Calculated properties

Formula	System	Functional	Mean bond length from Cu to the ligand's carboxyl O [Å]	Mean bond length from Cu to water [Å]	Number of hydrogen bonds donated to the outer waters	Number of hydrogen bonds accepted from the outer waters
aqueous [Cu(C2O4)2(H2O)]²⁻	square pyramidal, doublet, ligand bound by 4 carboxyl O; ligand, in any protonation state: oxalate	B3LYP-D4/C-PCM with 12 explicit outer waters	1.987	2.250	2	9